{"formula": "(101) face of α-cristobalite (SiO2) bearing 4.9 single silanols (≡Si–OH) per square nanometre", "case": "reaction Zr-O-H* + TiCl4 → Zr-O-TiCl3* + HCl (next cycle's ligand exchange; following O-H* + ZrCl4 → O-ZrCl3* + HCl and then O-ZrCl3* + H2O → O-ZrCl2(OH)* + HCl and then O-ZrCl2(OH)* + H2O → O-ZrCl(OH)2* + HCl and then O-ZrCl(OH)2* + H2O → O-Zr(OH)3* + HCl; the grafted Zr is bonded to one O and one OH of the surface), 1.63 nm² cell", "xc": "rev-vdW-DF2//r2SCAN+rVV10", "remark": "not checked against measurements", "E_ads before reaction (negative = bound) [eV]": -1.34, "reaction energy at the best site found, after byproduct desorption and relative to the separated reactants [eV]": -0.40}